Simulation summary

Calculations on Al substituting for Hf in baddeleyite-type hafnia (charge +1, spin 1, about C1 symmetry, nucleus: O with 1 Al at 1.99 Å and 3 Hf at 2.20 to 2.55 Å, 3.07 Å from the atom with the most spin) with PBEsol on HSE06 geometries (remark: a lower, rearranged state exists) yield an isotropic part of the ¹⁷O hyperfine tensor of -4.62 MHz, a ¹⁷O anisotropic hfi parameter (A∥ − a)/2 of -6.83 MHz, a CQ(¹⁷O) of -1.58 MHz and a spin density integrated over the atom's Voronoi cell of 0.091 electrons. Calculations on the reaction [C6H6N]* + Hf(NMe2)4 → NMe2* + [C6H6N]Hf(NMe2)3 (Hf(NMe2)4 = tetrakis(dimethylamido)hafnium) at a full inhibitor layer of aniline (bound by aniline → C6H6N* + ½ H2; 4.3 per nm²), less one molecule per cell, on bare NiAl(110) (0.92 nm² cell, gas at 10 Pa) with transition-state theory on r2SCAN+rVV10 (remark: not checked against measurements; crowded by its periodic images; from a constrained structure, not a true saddle; with estimated vibrations) yield a log10 of the attempt frequency for reaction from the adsorbed state in s⁻¹ at 250 °C of 8.5 and a log10(k/s⁻¹) from the adsorbed state at 250 °C of -11.9. Calculations on Fe substituting for In in bixbyite indium(III) oxide (charge +1, spin 2, on the In site with 6 O at a mean 2.19 Å, about C2 symmetry, nucleus: In with 6 O at 2.17 to 2.21 Å, 3.36 Å from the atom with the most spin, mean of 2 alike) with DFT-HSE06 yield a ¹¹⁵In nuclear quadrupole coupling constant of 168 MHz, an electric field gradient asymmetry parameter of 0.13, a spin density integrated over the atom's Voronoi cell of 0.003 electrons, a net s-electron spin within the atom's projector augmented-wave sphere of 0.001 electrons and a spin-up minus spin-down p occupation in the atom's PAW sphere of 0.002 electrons. Calculations on the hydrolysis of the Si–C bond of Si(OH)₃-CH₃ (a low-k organosilicate cluster model) in aqueous solution (microsolvated by 3 additional waters, in pure water, associative channel) with ωB97M-V/SMD//B3LYP-D4 (remark: this method missed its lab check) yield a free energy of the pre-reaction complex with respect to the isolated reactants at 25 °C of 12.2 kJ mol⁻¹, a ΔG(INT) vs. separated reactants (adduct, 25 °C) of 114.9 kJ mol⁻¹, a ΔG of TS2 vs. separated reactants (Si–C cleavage + H transfer, 25 °C) of 207.9 kJ mol⁻¹ and a Gibbs free energy of the product complex relative to the separated reactants at 25 °C of -75.2 kJ mol⁻¹. With DD-PBE0 on HSE06 geometries, we obtain for substitutional Pt neighboring substitutional As in diamond cubic silicon in Fd-3m, No. 227 (charge -1, spin 1, about C3v symmetry, nucleus: Si with 3 Si at 2.34 to 2.36 Å and 1 As at 2.37 Å, 3.88 Å from the atom with the most spin, mean of 3 alike) (remark: the ground state is unsure; sensitive to the k-mesh; rough, as it's sensitive to the k-mesh; the isotropic part lacks core polarization) a ²⁹Si Fermi contact term of -9.32 MHz and an anisotropic HF interaction constant b for ²⁹Si (defined by A∥ = a + 2b) of -1.13 MHz. Calculations on an O atom (bonded to 2 In and 1 Ga at 1.85 to 2.18 Å) in amorphous oxide with a metal composition of In:Ga:Zn = 10:1:1 (melt-quench model no. 2, without defects) with DFT-r2SCAN (remark: such values missed their lab check; a learned potential made the glass) yield a NQCC C_Q for ¹⁷O of 2.61 MHz and a quadrupolar asymmetry parameter ηQ of 0.79. Calculations on thermal (plasma-free) ALD of Mo on Mo(110), MoOF₄ + CO chemistry (doses: 10 Pa for 2 s then 100 Pa for 10 s, with 5 s purges) with a mean-field microkinetic model on rev-vdW-DF2 (worse than guessing on published processes) (remark: this model missed its lab check; saturation is unsure, as dense layers rebuild the surface; no growth of Mo, with solid C favoured; that may be false, as this functional puts deposition too far uphill; not yet steady) yield a net Mo gain per ALD cycle at a substrate temperature of 300 °C of 0.00 atoms/nm². With DFT-HSE06, we obtain for B on Si's site next to interstitial H in Si2N2O in Cmc21 (charge -1, spin 1/2, about C1 symmetry, nucleus: B with 1 O at 1.48 Å and 3 N at 1.59 to 1.61 Å, part of the defect, 2.97 Å from the atom with the most spin) (remark: this charge is never the stable one; in a test radical the isotropic part was over 25% off the all-electron value) a principal ¹¹B hyperfine coupling constant of smallest magnitude of -1.06 MHz, a principal ¹¹B hyperfine coupling constant with the second-largest absolute value of 1.30 MHz, a ¹¹B principal hyperfine component Azz (largest in magnitude) of -1.47 MHz and a core spin-polarisation contribution to the ¹¹B Fermi contact term of 0.03 MHz. With r2SCAN-D4//ωB97X-D3(BJ), we obtain for the gas-phase dissociation MoCp(CO)(NO) → MoCp(NO) + CO (remark: not checked against measurements; the double hybrid and the other functionals disagree; a ground state's spin is unsure) a bond strength (BDE, 0 K) of 2.34 eV. With r2SCAN with HSE06 band edges, we obtain for Zn substituting for Ta in Aurivillius-phase strontium bismuth tantalate in Cmc2₁, No. 36 (remark: a charge may not be stable; the host's gap is unsure; the carriers probably lie mostly on the host's atoms) a charge-state transition level (2+/+) referenced to the VBM of 0.83 eV, a charge-state transition level (2+/+) under the CBM of 2.94 eV, a charge-state transition level (+/0) referenced to the VBM of 0.91 eV and a charge-state transition level (+/0) under the CBM of 2.86 eV. With CCSD(T)//ωB97X-D3(BJ), we obtain for gaseous BF(OH)2 (name: fluorodihydroxyborane) (remark: not checked against measurements) an ionisation energy (vertical) of 12.93 eV and an IP_ad of 12.41 eV. With r2SCAN+rVV10, we obtain for polar orthorhombic (Pca21) ZrO₂ with Gd on 3.12% of the cation sites and Ta on 3.12% of the cation sites (at zero stress, single quasirandom Zr₃₀GdTaO₆₄ supercell without domain walls, tensor axes: 1 long axis, 3 along P (P = 0 in fluorite)) a clamped-ion contribution to the piezoelectric constant e33 of 0.66 C m⁻², an internal-strain term of e33 of -2.39 C m⁻² and a C33 at fixed internal atomic coordinates of 422 GPa. Calculations on the gas-phase ion-pair formation e⁻ + AlF3(SMe2) → AlF2(SMe2)⁺ + F⁻ + e⁻ with PBE0-D3(BJ)//ωB97X-D3(BJ) (remark: not checked against measurements) yield a thermodynamic energy threshold E_thr at 0 K of 9.72 eV. Calculations on a single Cu adatom on 1 ML pseudomorphic Cu/Ir(111) with transition-state theory on r2SCAN+rVV10 (remark: not checked against measurements; the added element's arrangement is assumed; only a scale, as the barrier is under 3 kT) yield an adatom hop rate per path along the easy diffusion direction at 250 °C of 2.2e+11 s⁻¹ and an adatom hop rate per path along the easy diffusion direction at 400 °C of 3.8e+11 s⁻¹. Calculations on H at an interstitial site neighboring a N monovacancy in wurtzite aluminum nitride in P6₃mc, No. 186 (charge 0, Cs symmetry, local vibrational mode: the 3rd highest of 3, a bend or wag of H across its bonds to Al and Al) with HSE06 at r2SCAN's lattice yield an ω_harm of 1055 cm^-1. Calculations on the surface reaction CH₂C(ads) → CH₂(ads) + C(ads) on Si-terminated MnP-type RhSi(011) (indexed with b < a < c) with harmonic transition-state theory on optB88-vdW//rev-vdW-DF2 (remark: the same calculation in rev-vdW-DF2 missed its lab check on barriers) yield a log10 of the forward rate constant in s⁻¹ at 200 °C of -8.1, a log10 of the forward rate constant in s⁻¹ at 300 °C of -4.3, a log10 of the forward rate constant in s⁻¹ at 400 °C of -1.7 and a log10 of the reverse reaction rate per site in s⁻¹ at unit coverages and 300 °C of 3.6. With r2SCAN+rVV10, we obtain for TiF₄ on bare NiSi(010), Miller indices referred to the Pnma cell with b as the short axis (adsorbed without dissociation, 0.89/nm²) (remark: partly dissociated, with a bond stretched by over 18%; the thin slab distorts; the surface is metastable, as it has a lower form) an adsorbate charge state from Bader charge analysis (net charge, electron gain negative) of -1.16 e, a work function change upon adsorption of 0.27 eV and a modulus of the adsorbate's Hirshfeld-projected spin magnetic moment of 0.75 Bohr magnetons. Calculations on AlCl₃ adsorbed on the hydroxylated (0001) surface of α-Al₂O₃ carrying 5.1 terminal and 5.1 bridging OH per nm² (adsorbed without dissociation, 0.73/nm²) with RPBE-D3//r2SCAN+rVV10 (remark: not checked against measurements; counts from the monomer, though the vapour can be largely dimers; a bond of the surface opens) yield an adsorption energy E_ads (negative = exothermic) of -2.02 eV. With PBE0-D3(BJ), we obtain for the gas-phase reaction Hf(vinyl)(NMe2)3 → HfH(NMe2)3 + C2H2 a magnitude of the imaginary vibrational frequency at the first-order saddle point of 358 cm^-1, a C···H separation in the TS structure for the bond undergoing scission of 1.883 angstrom, a Hf···C separation in the TS structure for the bond undergoing scission of 2.500 angstrom and a Hf-H distance of the forming bond at the TS of 1.882 angstrom. With scalar-relativistic Hartree-Fock, we obtain for an isolated neutral Cr–Pd atom pair (ΔE = E_pair − ΣE_atom, lowest electronic state identified) (remark: not checked against measurements) a pair potential V(r) at r = 1.2 Å of 49.03 eV, a pair potential V(r) at r = 1.3 Å of 32.52 eV, a pair potential V(r) at r = 1.4 Å of 21.85 eV, a pair potential V(r) at r = 1.5 Å of 14.31 eV, a pair potential V(r) at r = 1.6 Å of 9.370 eV and a pair potential V(r) at r = 1.8 Å of 3.965 eV. Calculations on an O atom (bonded to 2 In and 2 Zn; 3.51 Å from the defect) at interstitial H (charge -1; as a hydroxyl; nearest metals Ga at 2.4 Å, Ga at 2.5 Å, In at 2.6 Å, Zn at 3.0 Å and In at 3.1 Å) in amorphous oxide with a metal composition of In:Ga:Zn = 5:1:3 with HSE06 on r2SCAN geometries (remark: such values missed their lab check; a learned potential made the glass; it may ionize in a larger cell; metals trap two of the electrons, and in HSE06 such forms are almost never as stable as charge +1; includes a lasting rearrangement of the glass) yield a NQCC C_Q for ¹⁷O of 3.90 MHz. Calculations on gaseous Ti(NH2)(NMe2)⁺ (cation of: amido(dimethylamido)titanium) with ωB97M-V//ωB97X-D3(BJ) yield a GS spin multiplicity of 2. With harmonic transition-state theory on r2SCAN+rVV10//rev-vdW-DF2, we obtain for the reaction Al(CH3)2Cl* → Al(CH3)2* + Cl* on Al-terminated γ-TiAl(110) precovered with 8.8 Cl per nm² (slab area 1.37 × 10⁻¹⁴ cm² per cell) (remark: the same calculation in rev-vdW-DF2 missed its lab check on clean surfaces' barriers; the barrier may be far too high, as the path may not begin at the reactant's lowest pose; the surface itself rearranges; counts from the reactant's rearranged layer; the search may have missed a lower arrangement of the layer; may include a further rebuilding of the surface; the layer is metastable; getting through the layer probably has a higher barrier; the slab's lower magnetic state isn't used; may be too fast, as any rise to the separated fragments isn't counted) a log10(reaction probability per collision from the gas) at 300 °C, site blocking by the layer ignored of -12.6. With PBE0-D3(BJ)//ωB97X-D3(BJ), we obtain for the gas-phase dissociative electron attachment e⁻ + Si(vinyl)2 → Si(vinyl) + C2H3⁻ (remark: not checked against measurements) a thermodynamic energy threshold E_thr at 0 K of 2.98 eV.